{"formula": "Ge2MoSi2Ti", "sg": "F222", "xc": "r2SCAN meta-GGA", "electronic density of states near the Fermi level (within about 0.4 eV) [states/eV per atom]": 0.351, "maximum phonon frequency at Γ (simulation cell) [cm^-1]": 396.9}
{"formula": "hexagonal TeZn", "sg": "P63mc", "xc": "r2SCAN meta-GGA", "a-axis lattice constant [Å]": 4.312, "c [Å]": 7.101, "mass density [g/cm3]": 5.605, "average nearest-neighbor distance ⟨d_NN⟩ [Å]": 2.647, "mean separation ⟨d⟩ between zinc and its 4 closest neighbors [Å]": 2.648, "measured": "a = 4.31, c = 7.09 Å (hexagonal high-temperature form, high-temperature form, above 430 C); TeZn (zincblende, F-43m): density = 5.72 g/cm³ (300 K)"}